DFT results

Calculations on FeNb$_2$Se$_4$ [Cm, #8] with DFT (r2SCAN) yield a cell volume per atom of 20.4 Å3/atom.

Calculations on Li$_2$Mn$_3$CuP$_3$ [Pmmn, #59] with DFT (r2SCAN) yield a ΔH$_f$ of -0.63 eV atom⁻¹.

Calculations on Cs$_2$Li$_2$SnSe$_4$ [Ibam, #72] with DFT (PBE) yield a ΔH$_f$ of -1.07 eV atom⁻¹.

Calculations on SrCa$_4$Se$_5$ [I4/mmm, #139] with hybrid DFT (HSE06) yield a calculated bandgap energy of 2.94 eV.